DFT results

CsBa2Ni2H11 [I4/mmm, tetragonal] by r2SCAN => CBM effective mass 0.37 m0
AgCuGeSe3 [Cc, monoclinic] by HSE06 + SOC => CBM effective mass 0.10 m0